Calculations on S on C's site next to S on C's site in C in Fd-3m (charge 0, atom: C with 3 C at 1.48 to 1.54 Å and 1 S at 1.72 Å, 1.7 Å from the defect) with PBEsol ΔSCF on r²SCAN geometries (remark: such values missed their lab check; one k-point can split like atoms by about 0.3 eV) yield a C 1s core-level shift relative to the perfect crystal of -0.94 eV. With r²SCAN ΔSCF on r²SCAN+rVV10 geometries, we obtain for a C atom (bonded to O and 3 C) of intact adsorbed tBuOH on clean (0001) surface of ruthenium (surface coverage 0.99 nm⁻²) (remark: not checked against measurements) a core-level C 1s binding-energy shift (relative to C bonded to O and 3 C in gaseous tBuOH, after adding the adsorbate-free surface's work function) of -0.30 eV, an initial-state part of the C 1s shift (relative to C bonded to O and 3 C in gaseous tBuOH, after adding the adsorbate-free surface's work function) of 1.80 eV and a final-state (screening) part of the C 1s shift (relative to C bonded to O and 3 C in gaseous tBuOH, after adding the adsorbate-free surface's work function) of -2.10 eV. Calculations on a C atom (bonded to H, N and C; one of 2 alike) of intact adsorbed pyridine on clean anatase TiO2(101) (surface coverage 0.86 nm⁻²) with HSE06 ΔSCF on r²SCAN+rVV10 geometries (remark: not checked against measurements) yield a C 1s XPS binding-energy shift relative to C bonded to H, N and C in gaseous C5H5N of 0.08 eV. Calculations on a C atom (bonded to 3 H and Ga, and to Hf of the surface) of intact adsorbed GaMe3 on F-terminated amorphous HfO2 (6.7 F nm⁻²) (surface coverage 0.84 nm⁻²) with PBEsol ΔSCF on r²SCAN+rVV10 geometries (remark: not checked against measurements; one small patch, and a learned potential made the glass; the surface is metastable, as it has a lower form) yield a C 1s core-level shift (CLS) referenced to C with 3 H and one Ga as bonded neighbors in the free TMGa molecule of -0.27 eV.